compound	symmetry	system	method	result
CsAg3Cu4Al8Te16(1 0 0) slab	I-4, No. 82	-	DFT-r2SCAN	γ_surf 0.4 J m⁻²
Ge3TeSe2	P3m1, No. 156	V_Se (q = 0) center, Se-rich limit	r2SCAN+rVV10	E_f 2.4 eV
MgCN2	R-3m	-	DFT-r2SCAN	total magnetic moment per atom 0.0 μB per atom
YCo(CN)6	P63/mmc, No. 194	Zn_i center	DFT-r2SCAN	binding energy of a single interstitial Zn atom -1.30 eV; intercalation voltage for one added Zn atom -0.65 V; V(host + one Zn atom) − V(host) -0.5 Å^3; difference in total cell magnetic moment (with minus without one interstitial Zn atom) 0.00 μ_B
ZrSnO4(0 1 0) slab	P2/c, No. 13	-	r2SCAN+rVV10	γ_surf 1.7 J m⁻²
ordered Mg0.5Hg0.25Zn0.25S	I-42m, No. 121	-	DFT-r2SCAN	formation enthalpy -1.1 eV atom⁻¹
TbNiB4	I4/mmm, No. 139	-	DFT-r2SCAN	volume per atom 10 Å³/atom
Ag15AuSn8Te16Se8	P1	-	r2SCAN+rVV10	crystal density 6.08 g/cc; decomposition energy (negative if stable) 69 meV per atom; cohesive energy of the solid 3.08 eV atom⁻¹
Mg2V2O7	C2/c, No. 15	-	DFT-r2SCAN	K0 59 GPa
CaRh3B2(21-30) slab	P6/mmm, No. 191	-	DFT-r2SCAN	γ_surf 2.1 J m⁻²
Fe3Pt2(1 0 5) slab	I4/mmm, No. 139	-	DFT-r2SCAN	γ_surf 1.9 J m⁻²
Co6AlSi	P4/mmm, No. 123	V_Co (q = 0) center, Co-rich limit	DFT-r2SCAN	E_f 1.2 eV
Ir2Ge3	R-3c	-	DFT-r2SCAN	formation enthalpy -0.2 eV atom⁻¹
NaLaSe2	R-3m, No. 166	-	DFT-r2SCAN	volume per atom 28 Å³/atom
PbSn3Te4	Pm-3m, No. 221	-	HSEsol	volume per atom 32 Å³/atom
Nb3Be3C	Fd-3m, No. 227	-	DFT-r2SCAN	formation enthalpy -0.3 eV atom⁻¹
Ca3InO(1 0 0) slab	Pm-3m, No. 221	-	DFT-r2SCAN	r2SCAN E_ads(NH3, molecular) -0.61 eV
Mo8ClF47(1 0 1) slab	I4mm, No. 107	-	r2SCAN+rVV10	γ_surf 0.0 J m⁻²
CaRh6Si4	P-6m2	-	DFT-r2SCAN	total magnetic moment per atom 0.0 μB per atom
WPt2	Immm	(001) surface	RPBE	E_vac − EF 5.3 eV
CsYCdTe3	Cmcm, No. 63	-	DFT-r2SCAN	modulus of elasticity in shear 12 GPa; modulus of elasticity in tension 30 GPa
Sr2CaTi3O9	P4/mmm, No. 123	-	r2SCAN+rVV10, averaged at 300 K	mean hole effective mass mh* 1.85 m₀
SnSe3	P21/m, No. 11	-	DFT-HSE06	calculated VBM–CBM gap 0.0 eV
Fe3Co	P4/mmm	(100) surface	RPBE	γ_surf 2.2 J m⁻²